According to r2SCAN meta-GGA, an O atom (bonded to 2 In and 1 Ga; 2.75 Å from the defect) at interstitial H (charge -1; as H on metal; nearest metals In at 1.8 Å, Ga at 2.7 Å, Zn at 2.8 Å, Ga at 3.1 Å and In at 3.3 Å) in amorphous InGaZnO4 of low density (4.75 g/cm³) (remark: such values missed their lab check; a learned potential made the glass; usually not the lowest form at this charge) has a ¹⁷O NMR quadrupolar coupling parameter C_Q of 4.87 MHz and an asymmetry parameter of the nuclear quadrupole interaction of 0.81.